| Compound | Symmetry | System | Method | ²⁵Mg nuclear quadrupole coupling constant [MHz] | Spin density integrated over the atom's Voronoi cell [electrons] |
|---|---|---|---|---|---|
| MgO | Fm-3m | Ga on Mg's site next to a vacancy of Mg, charge +1, spin 1, about C2v symmetry, nucleus: Mg with 6 O at 2.01 to 2.23 Å, 2.23 Å from the atom with the most spin, mean of 2 alike | r2SCAN on HSE06 geometries | 4.58 | 0.005 |